Calculations on Cd3Y2Pb3 [P-6m2] with DFT-LDA yield a density of states N(E) averaged over approximately E$_{F}$ ± 0.2 eV of 0.473 states/eV per atom.
Calculations on WSnS$_{3}$Se [P3m1] with rev-vdW-DF2 yield a lattice parameter along the a axis of 3.503 Å, a unit cell dimension c of 11.96 Å, a theoretical density of 6.238 g cm⁻³ and a mean nearest-neighbour distance of 2.523 Å.
Calculations on CdMn$_{2}$O$_{4}$ [Fddd] with PBE+U yield a mean atomic volume of 13 Å³ per atom.
Calculations on SnSi3 [R3m] with GFN1-xTB (tight binding) yield a compression modulus of 74 GPa.
With PBE0+D3(BJ)-ATM, we obtain for Ga$_{4}$P$_{3}$Sb [Cm] a calculated smallest valence-to-conduction band gap at the same k-point of 1.769 eV.
With PET-OMat-S+D3(BJ) (machine-learned potential), we obtain for Y2Si2O5Se2 [I4/mmm] (at 4 GPa) a mean atomic volume of 13 Å³ per atom.
Calculations on InAlPSb [Pmm2] (-2% uniaxial strain along [001]) with HSE06@PBE yield a calculated smallest valence-to-conduction band gap at the same k-point of 0.926 eV.
Calculations on SrFeNO$_{2}$ [P4/mmm] (at a pressure of 7.5 GPa) with DFT (PBEsol) yield a mean atomic volume of 11 Å³ per atom.